Calculated properties

* Co6Ni2SiGe3 (space group Pm): SCAN (remark: doubtful: it includes the strain energy of another functional's geometry) ΔH_mix relative to Co3NiGe2 (Pm) and Co3NiSi2 (Pm) 9.432 meV/atom